Relaxed structures from a DFT study of N on O's site near the interface of amorphous HfO2 on amorphous InGaZn4O7

They can include metastable forms and reference structures, such as a clean host or a free molecule. Learned potentials proposed many of the starting structures, and made any amorphous part.

A periodic cell (Ga22Hf80In22NO313Zn88, charge +1), relaxed in HSE06:
526
Lattice="11 11 0 -11 11 0 0 0 26.5684" pbc="T T T"
O -6.59 8.649 0.099
O 4.491 8.666 0.178
O -0.011 7.151 0.598
O 2.977 17.492 0.615
O -0.022 18.14 0.552
O 3.041 6.569 0.748
O 6.927 8.977 0.762
In 1.405 13.583 0.832
In 1.473 2.53 0.851
O -4.224 8.996 0.892
O -1.323 9.526 0.931
O -1.241 20.508 0.88
O 1.881 10.089 1.04
Zn 0.069 10.861 0.984
Zn 0.187 21.805 1.025
Zn -3.682 7.118 1.089
Zn -3.595 18.079 1.057
O -4.842 5.551 1.304
O -4.826 16.586 1.294
Zn -8.145 8.382 1.356
Zn 2.858 8.477 1.352
O 5.226 11.038 1.399
Zn 5.92 12.849 1.421
Zn -5.194 12.893 1.446
O 1.427 4.51 1.452
O -9.127 9.975 1.488
In 8.048 10.559 1.519
O -5.83 11.039 1.514
O 1.301 15.531 1.468
In -3.063 10.567 1.577
Zn 4.328 5.566 1.885
Zn 4.395 16.997 1.94
O -0.143 1.615 1.998
Zn 3.333 11.132 1.984
O -0.212 12.61 2.012
Zn -0.892 7.924 2.194
Zn 5.663 9.162 2.199
Zn -7.679 11.065 2.162
O 7.819 12.472 2.226
Zn -0.817 18.925 2.19
O -3.312 12.5 2.325
Zn -5.471 9.176 2.439
O 2.567 12.868 2.44
O -8.407 12.852 2.502
O -5.863 14.497 2.457
O 5.351 14.255 2.606
Ga -1.708 2.379 2.745
O -2.131 4.133 2.681
Zn -4.117 4.381 2.696
O -2.169 15.124 2.693
Zn -4.14 15.403 2.706
O -2.621 7.225 2.794
O -6.757 7.827 2.807
Ga -1.77 13.365 2.781
O -2.565 18.223 2.762
O 4.028 8.811 3.102
Zn 1.42 5.215 3.197
Zn 1.452 16.195 3.229
O 7.08 9.934 3.478
O 3.398 5.574 3.618
O -3.957 9.955 3.556
O 3.43 16.456 3.624
Zn 0.945 1.826 3.718
O 0.021 6.446 3.711
N 3.855 10.172 3.723
Zn 0.935 12.832 3.702
In 3.674 14.206 3.718
O 0.084 17.492 3.69
In -7.346 14.183 3.797
O -0.772 9.135 3.948
O -0.733 20.15 3.927
O -7.032 10.562 4.01
In -2.027 5.668 4.146
In -1.993 16.694 4.131
Zn 5.613 10.958 4.343
O 1.68 3.556 4.419
Zn -2.854 8.618 4.398
Zn 8.191 8.643 4.382
Zn -5.232 11.192 4.388
O 1.679 14.523 4.416
O -1.066 1.86 4.481
O -1.094 12.847 4.497
Ga 3.683 18.128 4.492
O -3.965 4.804 4.642
O -3.972 15.864 4.619
O 2.191 19.326 4.629
O 2.077 8.192 4.694
Zn -0.908 10.914 4.738
Zn 10.093 10.92 4.714
Ga 0.278 7.88 4.838
Ga 0.395 18.928 4.803
Ga 3.382 6.839 4.983
O 4.888 12.94 4.975
O -5.991 13.078 4.991
Ga 2.646 9.913 5.141
O -9.743 11.298 5.094
O 1.251 11.272 5.081
Ga -8.281 10.029 5.181
Zn 6.251 14.262 5.439
Zn -4.648 14.355 5.533
O -2.767 7.156 5.666
O 4.958 7.335 5.735
O -5.963 7.385 5.684
O -2.779 18.174 5.655
Zn 0.925 4.615 5.918
O -1.046 4.907 5.892
Zn 0.97 15.631 5.93
O -1.03 15.92 5.864
Zn -1.526 3.004 6.095
Zn -4.543 6.077 6.087
O -2.134 10.407 6.136
O 8.851 10.399 6.096
Zn -1.472 14.02 6.109
Zn -4.525 17.134 6.093
O 2.317 5.96 6.34
O 5.929 10.757 6.341
O -5.014 10.857 6.37
O 2.221 17.001 6.428
O 0.019 7.87 6.648
O 0.008 18.915 6.587
Ga 1.15 1.314 6.661
Ga 1.158 12.292 6.654
O 7.677 13.359 6.698
Zn -5.678 8.976 6.774
Zn 4.626 12.244 6.753
Zn -6.361 12.297 6.754
O -3.268 13.408 6.752
O 0.393 2.944 6.932
Zn 5.229 8.91 6.864
O 3.201 9.467 6.889
O -7.671 9.578 6.883
Ga 7.592 11.446 6.913
O 0.415 13.93 6.925
O 5.285 15.445 6.864
O -5.695 15.474 6.904
Ga -3.351 11.498 6.959
In -1.621 6.529 7.348
In -1.591 17.542 7.319
Zn -0.886 9.539 7.394
O 2.817 12.089 7.415
O -8.178 12.162 7.41
Zn -0.892 20.546 7.362
Zn 3.639 16.234 7.497
Zn 3.678 5.216 7.608
O 0.102 0.24 7.72
Zn 1.886 7.612 7.679
O 0.098 11.238 7.728
Zn 1.845 18.512 7.668
O -3.446 5.502 7.981
O -3.423 16.52 7.984
O -4.707 8.327 8.371
O 6.219 8.293 8.435
In 6.517 14.623 8.408
In -4.453 14.658 8.449
Ga -8.356 10.43 8.472
Ga 2.624 10.427 8.499
O -5.792 13.018 8.497
O 5.206 12.97 8.482
Zn 0.587 3.861 8.729
O -0.354 5.561 8.736
O 7.635 11.207 8.723
Zn 0.616 14.868 8.717
O -0.342 16.565 8.721
O 3.417 6.849 8.811
O -1.688 8.365 8.767
O -3.349 11.245 8.762
O -1.664 19.368 8.751
O 1.451 20.043 8.849
O 1.414 9.072 8.918
O 2.575 15.106 8.933
O 3.469 17.859 8.893
O 2.549 4.12 8.969
Zn -7.716 13.325 9.215
Zn 3.297 13.321 9.213
Ga 0.23 0.894 9.445
Zn -6.409 8.332 9.486
Ga 0.223 11.904 9.453
In -4.298 6.432 9.627
O -6.829 10.237 9.612
O 4.152 10.212 9.63
Zn -5.287 11.532 9.611
Zn 5.713 11.488 9.612
In -4.286 17.475 9.624
Zn 4.526 8.278 9.709
O -0.345 2.558 9.818
In -3.37 9.33 9.829
In 7.669 9.323 9.834
O -8.973 11.739 9.827
O 2.021 11.767 9.836
O -0.342 13.574 9.812
O -5.687 15.921 10.047
O 5.33 15.863 10.024
In -0.167 8.928 10.296
In -0.101 19.921 10.288
O -0.934 10.874 10.384
O 10.084 10.863 10.376
Zn -2.77 12.345 10.444
Zn 8.253 12.339 10.41
O -3.672 14.119 10.413
O 7.359 14.106 10.378
In 3.266 5.532 10.481
Ga -0.749 5.911 10.471
In 3.288 16.478 10.469
Ga -0.735 16.912 10.459
O -2.594 6.095 10.883
O -4.96 7.967 10.869
O 6.201 8.027 10.945
O -2.581 17.099 10.865
O 4.065 13.081 11.041
O 0.459 7.138 11.089
O -4.134 10.987 11.101
O 6.912 10.996 11.092
O -6.965 13.102 11.05
O 0.52 18.112 11.052
Zn 5.569 14.327 11.366
Zn -5.465 14.358 11.376
O -2.11 8.87 11.502
In -7.676 10.973 11.546
O -2.034 19.854 11.496
Zn -2.58 4.239 11.627
O 3.717 7.314 11.608
In 3.312 11.008 11.551
Zn -2.586 15.26 11.635
O -0.557 4.546 11.71
O -0.587 15.552 11.711
Zn -0.253 2.61 11.778
Zn -0.243 13.626 11.771
O -9.408 9.806 11.943
O 1.556 9.902 11.978
Zn 2.004 8.045 12.122
O 2.288 15.6 12.092
O 3.702 17.891 12.094
O 2.385 4.7 12.182
Zn 9.415 10.615 12.244
Zn 2.042 18.95 12.165
Zn -1.59 10.626 12.253
O -1.935 12.603 12.294
O 9.07 12.597 12.299
Zn -8.26 13.687 12.415
Zn 2.748 13.682 12.423
Zn -2.739 18.382 12.527
Zn -2.7 7.37 12.56
Ga -5.846 7.935 12.595
Ga 5.155 8.016 12.609
O -6.296 9.72 12.585
O 4.731 9.819 12.622
Zn 6.4 10.821 12.95
O 1.025 1.847 12.971
Zn -4.646 10.781 12.957
O 1.007 12.876 12.996
Zn 0.546 5.49 13.082
Zn 0.549 16.448 13.071
O -5.864 15.001 13.197
O 5.147 15.018 13.163
O -4.456 7.026 13.432
O 6.506 7.009 13.425
O -7.246 11.925 13.459
O 3.694 11.997 13.467
O -2.811 4.108 13.554
O -2.823 15.099 13.56
Zn 3.486 16.139 13.618
O 1.448 7.158 13.738
Zn -9.952 10.851 13.699
Zn 1.034 10.9 13.719
Zn 3.478 4.969 13.819
O -4.454 12.61 13.81
O 6.55 12.638 13.794
O 1.381 18.123 13.781
O -1.413 6.662 13.872
O -0.805 9.979 13.881
Ga -2.73 13.274 13.871
Ga 8.281 13.284 13.876
O -1.476 17.666 13.879
O -0.799 20.978 13.884
Zn -4.504 5.08 13.988
Zn -4.507 16.077 13.981
Zn -0.235 8.137 14.322
O -3.837 9.595 14.297
O 7.178 9.583 14.269
Zn -0.27 19.117 14.326
O 2.935 3.135 14.431
O 2.959 14.244 14.43
O -0.064 4.285 14.637
O 4.496 8.16 14.634
Zn -6.922 10.248 14.616
Zn 4.063 10.306 14.599
O -0.07 15.288 14.65
O -6.481 8.202 14.733
Hf -6.187 13.202 14.709
Hf 4.81 13.265 14.678
O -8.809 9.724 14.902
O 2.196 9.753 14.918
Hf 1.094 2.675 15.001
Hf 1.142 13.719 14.998
O -1.693 12.529 15.187
O 9.334 12.551 15.191
Hf -1.707 5.274 15.364
Hf 2.576 7.728 15.415
Hf -2.257 10.328 15.383
Hf 8.743 10.326 15.374
Hf -1.722 16.272 15.354
O 3.118 16.773 15.446
Hf 2.569 18.719 15.432
O 3.054 5.756 15.517
Hf -4.49 7.849 15.537
Hf 6.511 7.842 15.513
O -3.715 5.904 15.617
O -10.03 11.836 15.59
O 0.979 11.883 15.613
O -3.733 16.893 15.617
O -6.226 11.675 16.041
O 4.769 11.709 16.011
O -5.928 14.771 16.05
O 5.128 14.79 16.037
O 0.645 7.935 16.136
O -2.519 8.351 16.116
O -2.533 19.347 16.107
O -2.785 3.773 16.241
O -2.8 14.767 16.235
O 0.638 18.956 16.159
O 7.533 11.484 16.519
O -0.733 10.002 16.611
O -3.453 11.465 16.561
O -0.761 21.003 16.629
O 1.807 3.303 16.812
O 1.837 14.327 16.827
Hf -9.692 10.276 16.874
Hf 1.321 10.297 16.873
O -5.595 6.575 17.027
O 5.393 6.588 17.003
O -5.119 9.103 17.018
O 5.846 9.123 16.957
O -1.159 6.04 17.142
Hf 3.406 15.629 17.111
O -1.177 17.035 17.141
Hf 3.364 4.614 17.191
O -8.099 8.764 17.203
O 2.906 8.761 17.189
Hf -2.25 13.071 17.224
Hf 8.736 13.072 17.232
Hf -4.386 4.729 17.386
Hf -4.404 15.709 17.371
Hf -0.893 8.054 17.458
Hf -0.908 19.046 17.464
Hf 5.851 11.083 17.649
Hf -5.135 11.065 17.683
O -0.744 3.518 18.07
O -9.059 11.702 18.076
O 1.965 11.707 18.088
O -0.741 14.505 18.057
Hf -6.516 7.928 18.198
Hf 4.486 7.932 18.18
O -0.829 1.043 18.29
O -0.831 12.031 18.297
O -3.742 13.857 18.327
O 7.254 13.877 18.333
O 2.997 17.218 18.308
O 3.006 6.235 18.362
Hf 0.91 2.306 18.52
Hf 0.922 13.305 18.526
O -6.1 15.256 18.513
O 4.899 15.261 18.498
O 0.34 9.405 18.642
O -3.323 16.802 18.74
O 0.312 20.409 18.652
O -3.294 5.819 18.755
O -2.226 8.67 18.925
O -2.262 19.676 18.899
O -6.256 9.878 18.976
O 4.759 9.881 18.959
O -3.49 11.277 19.021
O 7.525 11.314 18.974
O 2.346 3.812 19.195
Hf -1.424 5.106 19.197
O -5.895 12.486 19.219
O 5.093 12.487 19.199
O 2.338 14.792 19.226
Hf -1.453 16.08 19.183
O 0.342 6.879 19.364
O 0.356 17.891 19.352
Hf -1.618 10.607 19.582
Hf 9.38 10.605 19.56
O -5.33 7.435 19.834
O 5.644 7.428 19.829
Hf 1.877 5.687 20.112
Hf -6.8 14.226 20.108
Hf 4.2 14.222 20.088
Hf 1.885 16.683 20.064
Hf -3.306 7.689 20.302
Hf 7.673 7.681 20.274
Hf -3.78 12.978 20.312
Hf 7.229 12.99 20.302
O -2.328 3.642 20.374
Hf 1.076 8.764 20.369
O -2.341 14.632 20.38
Hf 1.085 19.754 20.361
O 0.651 2.014 20.529
O 0.655 12.986 20.529
O -8.585 10.3 20.56
O 2.415 10.298 20.603
Hf -6.629 10.967 20.562
Hf 4.369 10.968 20.551
O 2.801 18.577 20.593
O -0.024 4.688 20.743
O 2.769 7.581 20.656
O -0.041 15.675 20.711
O -1.999 12.127 20.839
O 9.006 12.126 20.83
O -1.977 6.407 20.936
O -1.981 17.41 20.888
O -0.101 21.341 21.049
O -0.099 10.336 21.068
O -5.081 14.414 21.1
O 5.916 14.404 21.103
O 3.596 4.998 21.191
O -7.66 12.66 21.184
O 3.359 12.654 21.208
O 3.601 16.001 21.18
O -2.612 9.519 21.302
O 8.377 9.513 21.271
O -4.823 11.521 21.431
O 6.189 11.507 21.399
Hf -0.979 2.741 21.578
Hf -0.966 13.729 21.566
Hf -6.277 7.397 21.663
Hf 4.713 7.401 21.667
Hf -9.408 11.699 21.823
O -6.255 9.447 21.896
O 4.741 9.449 21.892
Hf 1.605 11.706 21.876
O -0.014 7.998 22.091
O 6.74 7.979 22.136
O -0.031 18.989 22.07
O -4.254 7.992 22.163
O 1.428 16.958 22.29
O 1.442 5.966 22.352
Hf -0.744 16.889 22.416
Hf -0.724 5.904 22.459
O -5.217 5.897 22.638
O 5.742 5.891 22.648
O 7.902 13.554 22.643
Hf -4.366 10.046 22.707
Hf 6.636 10.042 22.685
O -3.124 13.528 22.658
Hf -1.087 20.863 22.841
O -0.121 1.186 22.942
Hf -1.067 9.873 22.879
O -0.151 12.172 22.937
Hf -4.409 15.082 22.939
Hf 6.571 15.083 22.948
O 1.831 3.341 23.045
O -9.357 9.732 23.003
O 1.779 14.276 22.96
O 1.62 9.765 23.082
Hf 2.985 15.708 23.123
O -0.642 3.955 23.197
Hf 3.054 4.762 23.173
O -0.669 14.955 23.185
O 3.586 18.297 23.344
O -2.672 5.508 23.439
O 3.59 7.266 23.374
O -2.702 16.509 23.365
Hf 1.579 7.757 23.477
O 8.32 10.906 23.519
Hf 1.55 18.715 23.465
O -2.685 10.889 23.564
O -6.318 14.505 23.635
O 4.652 14.514 23.619
O -2.115 8.277 23.811
O -8.623 12.014 23.765
O -2.166 19.306 23.8
O 2.319 12.021 23.85
Hf -3.847 7.089 24.094
Hf -3.856 18.078 24.071
O -5.246 11.605 24.227
O 5.783 11.614 24.202
Hf 0.596 2.505 24.479
O 0.035 6.752 24.529
O -4.909 8.905 24.494
O 6.044 8.879 24.461
Hf 0.572 13.483 24.47
O -0.02 17.734 24.481
Hf -3.216 12.523 24.636
Hf 7.811 12.537 24.606
O -0.194 20.671 24.732
O -0.205 9.7 24.814
Hf -6.924 12.907 24.829
Hf 4.058 12.937 24.846
O 2.473 16.72 24.83
Zn -1.819 4.165 24.884
O -3.766 14.612 24.935
O 7.206 14.593 24.932
Zn -1.82 15.162 24.88
O 2.586 5.676 24.962
Hf -9.14 10.454 24.984
O -1.416 2.151 25.092
Hf 1.861 10.457 25.142
O -1.439 13.127 25.086
O -5.37 6.148 25.244
O 5.644 6.149 25.248
O 2.218 8.412 25.302
O 2.173 19.434 25.273
Hf -7.059 7.189 25.44
Hf 3.986 7.221 25.491
O 2.437 2.882 25.629
O 2.432 13.953 25.609
Hf -1.131 19.107 25.642
Hf -1.122 8.108 25.672
O -7.312 11.048 25.734
O 3.737 11.063 25.709
O 0.02 15.118 25.743
O 0.045 4.146 25.758
O -2.782 7.005 25.923
O -2.747 17.926 25.87
O 0.835 0.892 26.038
Hf -5.415 10.215 26.029
Hf 5.639 10.253 25.971
O 0.789 11.982 26.046
O 7.37 11.395 26.245
Zn -5.031 15.429 26.202
Zn 5.932 15.422 26.224
O -3.685 11.4 26.297
O -5.841 13.637 26.34
Hf 1.137 5.689 26.397
O 5.14 13.632 26.356
Hf 1.111 16.675 26.376
